Computed values

At the rev-vdW-DF2 level, Si₂H₆ on θ = 0.25 ML O (fcc hollows, 2×2) on Ir(111) (coverage 0.98 per nm², reacted: split into SiOH (with O from the surface, on Ir), 4 × H (on Ir) and SiH (on Ir and O), 4 Si-H and 1 Si-Si bonds opened) shows a shortest bond from adsorbate Si to surface Ir of 2.37 Å.
At the rev-vdW-DF2 level, SiClI* on Si-terminated IrSi(011) (setting with b < a < c) shows a shortest bond from adsorbate Si to surface Ir of 2.32 Å, a shortest bond from adsorbate I to surface Si of 2.77 Å, a Cl-Si bond length within the adsorbate of 2.08 Å and a Si-I bond length within the adsorbate of 2.66 Å.